| Compound | Symmetry | System | Method | Remark | Defect formation enthalpy ΔHf [eV] |
|---|---|---|---|---|---|
| Al1 As1 In5 N5 | P1, No. 1 | neutral vacancy on the In sublattice (VIn) (site 1 of 5), 24-atom cell, from the pure elements | DFT-LDA | doubtful: it includes the strain energy of another functional's geometry | 1.95 |
| Ir5 Mo2 Pt1 | Amm2, No. 38 | neutral Pt-on-Ir antisite defect (PtIr) (site 3 of 3), 32-atom cell, from the pure elements | DFT (r2SCAN) | - | 0.25 |
| Ni1 Rh7 | Fm-3m, No. 225 | neutral vacancy on the Ni sublattice (VNi), 32-atom cell, Ni-rich | AM05 | doubtful: it includes the strain energy of another functional's geometry | 2.03 |
| Au2 Ba5 O8 | I4/mmm, No. 139 | neutral vacancy on the O sublattice (VO), 30-atom cell, from the pure elements | DFT (r2SCAN) | - | 2.57 |
| As3 P1 Sc8 Te3 | R-3m, No. 166 | neutral vacancy on the Sc sublattice (VSc) (5-fold site), 30-atom cell, from the pure elements | SevenNet-0 (machine-learned potential) | - | 1.59 |
| Al1 In1 Se2 | R3m, No. 160 | neutral vacancy on the Se sublattice (VSe) (site 2 of 2), 28-atom cell, from the pure elements | DFT (r2SCAN) | - | 2.23 |
| Cu1 In1 S3 Sr1 | Cmcm, No. 63 | neutral In-on-Sr antisite defect (InSr), 36-atom cell, from the pure elements | hybrid DFT (HSE06) | doubtful: it includes the strain energy of another functional's geometry | 4.62 |
| Co8 Nb1 Ta3 | P-4m2, No. 115 | neutral vacancy on the Ta sublattice (VTa) (next to 12 Co, 2 Nb and 2 Ta), 24-atom cell, from the pure elements | DFT (r2SCAN) | - | 2.56 |
| In1 Ir2 Sc1 | Fm-3m, No. 225 | neutral vacancy on the In sublattice (VIn), 32-atom cell, from the pure elements | MACE-MPA-0 (machine-learned potential) | - | 2.86 |
| In1 Sn3 Ti12 | Pmmm, No. 47 | neutral vacancy on the Ti sublattice (VTi) (site 1 of 5), 32-atom cell, from the pure elements | SevenNet-l3i5 (machine-learned potential) | - | 1.35 |
| Ca6 Hf1 S8 | Fm-3m, No. 225 | neutral vacancy on the Ca sublattice (VCa), 30-atom cell, from the pure elements | DFT (r2SCAN) | - | 7.99 |
| Rh2 Ti2 Y1 | I4/mmm, No. 139 | neutral vacancy on the Y sublattice (VY), 25-atom cell, from the pure elements | DFT (PBEsol) | - | 3.91 |
| In1 Se4 Sn3 | P4/mmm, No. 123 | neutral Sn-on-Se antisite defect (SnSe) (next to 1 In and 5 Sn), 32-atom cell, from the pure elements | PET-OMat-S (machine-learned potential) | - | 1.55 |
| As1 In8 P6 Sb1 | Pm, No. 6 | neutral vacancy on the P sublattice (VP) (site 2 of 6), 32-atom cell, from the pure elements | BLYP+D3 | doubtful: it includes the strain energy of another functional's geometry | 1.65 |
| Al4 Pt2 Ta1 Ti1 | Pmm2, No. 25 | neutral vacancy on the Ti sublattice (VTi), 32-atom cell, from the pure elements | vdW-DF2 | doubtful: it includes the strain energy of another functional's geometry | -0.04 |
| Al8 Co1 Zr2 | P4/mmm, No. 123 | neutral vacancy on the Al sublattice (VAl) (site 3 of 3), 33-atom cell, from the pure elements | DFT (r2SCAN) | - | 2.02 |
| C1 Cr1 Hf1 N1 | P3m1, No. 156 | neutral vacancy on the Cr sublattice (VCr) (site 3 of 3), 48-atom cell, from the pure elements | r2SCAN+rVV10 | doubtful: it includes the strain energy of another functional's geometry | 4.38 |
| VSnS3Te | P3m1 | neutral S-on-Te antisite, 24-atom cell, from the pure elements | DFT-LDA | doubtful: it includes the strain energy of another functional's geometry | -0.77 |
| Cd6 Pb2 Se5 Te3 | P1, No. 1 | neutral vacancy on the Se sublattice (VSe) (site 2 of 5), 32-atom cell, from the pure elements | DFT (r2SCAN) | - | 2.76 |
| In3 N5 Sc2 | R3m, No. 160 | neutral vacancy on the Sc sublattice (VSc) (site 2 of 2), 30-atom cell, from the pure elements | DFT (r2SCAN) | - | 10.07 |
| C1 Hf1 Te1 Zr1 | P63mc, No. 186 | neutral Te-on-Hf antisite defect (TeHf), 32-atom cell, from the pure elements | MS-PBEl | doubtful: it includes the strain energy of another functional's geometry | 5.32 |
| Ge1 O8 Sr1 V2 | P-3, No. 147 | neutral vacancy on the vanadium sublattice (v_V), 36-atom cell, from the pure elements | hybrid DFT (HSE06) | doubtful: it includes the strain energy of another functional's geometry | 12.41 |
| B2 La2 N2 Ni1 Rh1 | P-4m2, No. 115 | neutral vacancy on the N sublattice (VN), 32-atom cell, from the pure elements | TM | doubtful: it includes the strain energy of another functional's geometry | 3.19 |
| Mg15 Mn1 | P-6m2, No. 187 | neutral vacancy on the Mg sublattice (VMg) (site 2 of 5), 48-atom cell, Mg-rich | DFT (PBEsol) | - | 0.76 |